Calculated properties

compound	space group	case	method	remark	result	experimental value
MoSSe	P6̄m2	applied [112̄0]–[11̄00] shear of +6.75%	PBE+D3(BJ)	-	electron effective mass 0.65 m_e	-
In₂AlN₃	Cmc2₁	-1% [010] uniaxial strain	RPBE	-	theoretical smallest direct gap 0.888 eV	-
In₄Ga₂NAs₅	C2	-	GGA-PBEsol	-	formation energy -0.13 eV/atom	-
Ba2SnTiO6	P4/mmm	at 6 GPa	GGA-PBEsol	doubtful	hole mass (harmonic mean over directions) 1.133 m_e	-
GaAs	-	-	RPBE	-	formation energy -0.38 eV/atom	formation enthalpy -17 kcal/mol (298 K)
Na₉Ga₄	Cmcm	-	GGA-PBEsol	-	density of states within about 0.4 eV of the Fermi level 0.421 states/eV per atom	-
tetragonal ZrO₂	-	applied [001]–[100] shear of +4.5%	rigid-ion Morse (force field)	doubtful: this method may have relaxed the cell to another structure than the given one	energy relative to the unstrained cell 7.730 meV/atom; shear stress 4.982 GPa	-
Ti₂CoCu	P4/mmm	-	GGA-PBEsol	-	density of states within about 0.2 eV of the Fermi level 1.246 states/eV per atom; mean Fermi velocity 2.289 10⁵ m/s; spin polarisation near the Fermi level 3.34 %; largest spin moment on one atom 0.573 μB	-
Mn2PCl	R-3m	at 6 GPa	PBE+U	-	largest spin moment on one atom 4.243 μB	-
BaSrNBr	R3m	-	GGA-PBE	doubtful: it includes the strain energy of another functional's geometry	formation energy -1.27 eV/atom	-
Y2ScGaN4	R-3m	-	DFT-LDA	without LO-TO splitting	highest zone-center phonon 616 cm-1	-
Li₅AgCl₆	P3̄m1	-4.5% [11̄00] uniaxial strain	GGA-PBEsol	-	mean transverse strain 1.279 %	-